Calculated properties

When a single oxygen vacancy flanked by 2 N that substitute for 2 O, near the interface of amorphous Al2O3 on amorphous In3GaZn2O8 (distance from interface 1 into the amorphous In3GaZn2O8: 0.4 Å) is calculated with HISS (remark: one site in one model; a lower structure may be missing; an unsure charge correction; not checked against measurements), the E_pass (N2 and O2 molecular references, < 0 if exothermic) at EF = E_midgap of amorphous In3GaZn2O8 is 7.28 eV.

We ran B2GP-PLYP-D3(BJ)//ωB97X-D3(BJ) on the gas-phase ion-pair formation e⁻ + GaF3(SMe2) → GaF3⁻ + Me2S⁺ + e⁻ (remark: not checked against measurements) and found that its 0 K thermochemical threshold energy is 8.09 eV.

We ran r²SCAN on O interstitial in amorphous In-Ga-Zn-O (In:Ga:Zn = 4:2:3) (at a site where it rests at charge 0 as a peroxide ion, with O bonded to Ga at 1.96 Å, Zn at 2.07 Å, and O bonded to Zn at 2.19 Å, In at 2.29 Å, In at 2.37 Å, Fermi level at the conduction band minimum, against ½O2) (remark: a learned potential made the glass; not checked against measurements, and a related check on crystals missed; a single hole may be bound too weakly; one site in one model) and found that its defect formation energy E^f[X^q] for q = -1 is 0.46 eV.

We ran r2SCAN with a full core hole on an O atom (neighbours Ga at 1.88 Å (which has 5 O), Ga at 1.89 Å (4 O), In at 2.17 Å (5 O)) in non-crystalline In-Ga oxide of metal composition In:Ga = 1:1 (defect-free, melt-quenched sample 1, broadened by 1 eV, energy scale aligned to the experimental peak of ZnO) (remark: such values missed their lab check; a learned potential made the glass) and found that its O K-edge XANES onset energy at σ = 0.25 Mb is 532.24 eV, its O K-edge XAS intensity-weighted average energy (IWAE, 528–548 eV) is 538.86 eV, its O K-edge XANES peak energy (peak 1 of 4) is 534.7 eV, its absorption peak position E_peak at the O K edge (peak 2 of 4) is 537.9 eV, its position of the 3rd of 4 oxygen K-edge X-ray absorption peaks is 544.6 eV and its O K-edge XANES peak energy (peak 4 of 4) is 546.3 eV.

We ran scalar-relativistic ωB97M-V on a free pair of neutral aluminum and niobium atoms (lowest electronic state found, head-on collision, vs. center-of-mass energy) (remark: not checked against measurements) and found that its turning-point distance for a collision energy of 1000 eV is 0.510 Å and its turning-point distance for a collision energy of 3000 eV is 0.3367 Å.

We ran LC-ωPBE-D3(BJ)/SMD//B3LYP-D4 on the aqueous cleavage of the Si-N bond of Si(NH2)3-NH2 (a cluster model of silicon nitride) by water (helped by H3PO4) (3 further explicit waters, etchant at 1 mol/L, associative path) (remark: this method missed its lab check; in ωB97M-V/SMD it lies below a neighboring minimum, so is no barrier from that side) and found that its ΔG(separated reactants → TS3) at 25 °C with 2 H transfers in TS3 is -29.0 kJ/mol.

When Si-C bond breaking by OH⁻ in the water-solvated SiF3-CH3 cluster model of a low-permittivity organosilicate (6 additional explicit H₂O, etchant at 1 mol L⁻¹, associative reaction path) is calculated with ωB97M-V/C-PCM//B3LYP-D4 (remark: this method missed its lab check), the effective activation Gibbs energy at 25 °C (maximum rise above the lowest preceding minimum, reactants included) is 140.1 kJ/mol and the log10 of the per-bond transition state theory rate in s⁻¹ at 25 °C in 1 M etchant is -11.8.

We ran ωB97M-V//r2SCAN+rVV10 on GeH2 adsorbed on α-cristobalite SiO2(101) with 4.9 single silanols per nm² (coverage 0.61 per nm², intact) (remark: the same calculation in r2SCAN+rVV10 missed its lab check; at best metastable, as a reacted form is lower in r2SCAN+rVV10) and found that its adsorption energy (negative if bound) is -0.83 eV.

When LaAlO3 in its perovskite form ((001) film coherently strained by +1% in plane, Imma space group) is calculated with r2SCAN+rVV10 (remark: not checked against measurements), the ECN of Al is 6, the largest Al displacement magnitude u_max from ideal positions is 0.00 Å and the largest O displacement magnitude u_max from ideal positions is 0.20 Å.

When the gas-phase dissociative ionization e⁻ + PtMe(cod) → Pt(cod)⁺ + CH3 + 2 e⁻ (cod: 1,5-cyclooctadiene) is calculated with r2SCAN-D4//ωB97X-D3(BJ) (remark: not checked against measurements), the 0 K thermochemical threshold energy is 8.59 eV.

We ran harmonic transition-state theory on r2SCAN+rVV10//rev-vdW-DF2 on the reaction Mo(CH3NCH2)(N(CH3)2)* → Mo(N(CH3)2)* + CH3NCH2* on Si-terminated tetragonal MoSi2(112) (remark: the same calculation in rev-vdW-DF2 missed its lab check on barriers) and found that its decadic logarithm of the forward rate coefficient in s⁻¹ at 200 °C is -0.2, its decadic logarithm of the forward rate coefficient in s⁻¹ at 300 °C is 2.3, its decadic logarithm of the forward rate coefficient in s⁻¹ at 400 °C is 4.1 and its log10 of the reverse rate constant in s⁻¹ at 300 °C, per site at unit coverages is 6.0.

When COOH* → CO* + OH* on Al-terminated Al3Ta(110) is calculated with optB88-vdW//rev-vdW-DF2 (remark: the same calculation in rev-vdW-DF2 missed its lab check), the reaction barrier measured from the adsorbed reactant is 0.64 eV.